First-principles data

| compound | system | method | closest-contact distance between adsorbate Si and surface H atoms not bonded to each other [angstrom] | largest change in Si-H bond length on adsorption [angstrom] |
|---|---|---|---|---|
| SiH4 adsorbed on β-Si3N4(0001) with 6.0 Si-H and 6.0 NH per nm² | coverage 0.67 per nm², intact | r2SCAN+rVV10 | 2.98 | 0.005 |